Calculated properties

formula	system	theory	remark	core-level Al 2p3/2 binding energy (from the vacuum level of the adsorbate-free surface, calibrated to one measured line) [eV]
amorphous Al₂O₃ bearing 7.2 OH groups per square nanometer	surface Al atom (bonded to 3 O, and to 2 F of the adsorbate; 0.9 Å below the adsorbate-free surface's top heavy atom) beside reacted XeF2 (split into Xe (with no bond to the surface) and 2 × F (on Al)), coverage 0.90 × 10¹⁴ cm⁻²	r2SCAN ΔSCF on r2SCAN+rVV10 geometries	its lab check passed, but had no case like this; one small patch, and a learned potential made the glass; the surface is metastable, as it has a lower form; its calibration, in a metal, may not carry over; other products may be lower	80.29